Computed values

Task: estimate the r²SCAN result for an O atom (bonded to 3 In and 1 Zn; 3.76 Å from the defect) at an O vacancy (charge +2; the missing O was bonded to 1 In and 2 Ga; nearest metals Ga at 1.9 Å, Ga at 2.0 Å, In at 2.4 Å, Ga at 3.3 Å and Ga at 3.5 Å) in low-density amorphous InGaZnO4 (4.75 g/cm³) (remark: not checked against measurements; a learned potential made the glass; without the cell's charged background, about 0.2 eV higher per unit of positive charge; with the core hole its sign may differ).
Answer: O 1s XPS binding energy shift (initial-state approximation) referenced to the mean of all O sites in the defect-free film 0.12 eV and initial-state contribution to the O 1s binding energy shift, referenced to the same atom with no defect present 0.16 eV